Computed values

crystal	symmetry	case	functional	remark	result
VSSe	-	sheet	r2SCAN	-	maximum local spin moment 1.129 μ_B
Sr₃Ru₂O₇	I4/mmm, tetragonal	uniaxial strain ε = -4.5% along [110]	PBEsol	doubtful	maximum local spin moment 0.487 μ_B; energy relative to the unstrained structure 7.895 meV per atom
K₅Fe₂VO₆	I4̄2d, tetragonal	-	PBE+U	-	maximum local spin moment 3.650 μ_B
TiVO4	P21/c	+1.5% biaxial strain in the (001) plane, other dimensions held	LDA	-	maximum local spin moment 0.828 μ_B; energy relative to the unstrained structure 6.883 meV per atom; mean in-plane normal stress in the tension-positive convention 7.855 GPa
Mn₂NiMoO₆	R3, rhombohedral	-	r2SCAN	-	maximum local spin moment 4.450 μ_B
PbRuO₃	Imma, orthorhombic	-	HSEsol	-	maximum local spin moment 1.084 μ_B
CrMoN₂	P3̄m1, trigonal	P3̄m1-ordered, unlike-pair fraction 62%	LDA	doubtful	maximum local spin moment 0.000 μ_B
ScMn₂Si₂	Pbcm, orthorhombic	-	PBE	-	maximum local spin moment 2.270 μ_B
ZrNbTi₂O₈	C222, orthorhombic	-	LDA	-	maximum local spin moment 0.001 μ_B
Li4CoTeO6	C2	-	PBE+U	-	maximum local spin moment 2.710 μ_B
LiBa₃VO₆	R3̄c, rhombohedral	-	PBE+U	-	maximum local spin moment 0.000 μ_B
GdTiO₂S	P4/mmm, tetragonal	-	PBE	-	maximum local spin moment 6.588 μ_B